Calculations on Zn₂ScNbN₄ (No. 6) with r2SCAN meta-GGA yield a ΔHf of -0.96 eV/atom.
Calculations on BiTaBr₆ (No. 187) with optB86b-vdW yield a ΔHf of -0.53 eV/atom.